α-cristobalite SiO2(101) surface with 4.9 single silanol groups per nm², band of the O-H stretch of hydrogen-bonded OH bonded to Si (one mode per cell) at the reacting site before the step O-Hf(OMe)3* + H2S → O-Hf(OMe)2(SH)* + MeOH (earlier: Hf(OMe)4 monomer binds at O-H and loses OMe as MeOH), supercell cross-section 1.6 nm² / r2SCAN+rVV10 (remark: such values missed their lab check in r2SCAN+rVV10; rough for a hydrogen-bonded group) / anharmonic wavenumber (Morse estimate) 3121 cm-1
hydroxylated MgO(111), with 13.1 bridging OH per nm², band of the O-H stretch of weakly hydrogen-bonded OH bonded to three Mg (2 modes per cell) at the reacting site after the step O-H* + Hf(NMe2)4 → O-Hf(NMe2)3* + HNMe2, 0.9 nm² cell / r2SCAN+rVV10 (remark: such values missed their lab check in r2SCAN+rVV10; the product may have lower forms; rough for a hydrogen-bonded group) / anharmonic wavenumber (Morse estimate) 3703 cm-1